compound  system  theory  remark  result
C diffusion along the Σ3 (111)[1-10] symmetric tilt grain boundary in bcc Mo  -  DFT (PBEsol)  the same calculation in r2SCAN missed its lab check  migration barrier of the interstitial C (along [1-10]) 2.07 eV; migration barrier of the interstitial C (along [11-2]) 2.11 eV
C diffusion along the (11-22)[1-100] symmetric tilt grain boundary in hcp Ru  -  r2SCAN meta-GGA  this method missed its lab check  migration barrier of the interstitial C (along [1-100]) 1.84 eV; migration barrier of the interstitial C (along [11-2-3]) 1.56 eV
C diffusion along the coincidence interface of Mo(110) with Ti-terminated TiN(111)  matched at 14:13 surface cells, rotated by 0.8°, TiN strained by 0.2% and -2.7%  DFT (PBEsol)  the same calculation in r2SCAN missed its lab check; an idealized interface  migration barrier of the interstitial C (along [-111]) 2.39 eV; migration barrier of the interstitial C (along [1-12]) 2.39 eV
C diffusion along the coincidence interface of Ir(111) with N-terminated wurtzite AlN(000-1)  commensurate 4:3 interface supercell, rotated 30°, AlN strained 1%/1%  r2SCAN meta-GGA  this method missed its lab check; an idealized interface  migration barrier of the interstitial C (along [-101]) 0.98 eV; migration barrier of the interstitial C (along [1-21]) 0.98 eV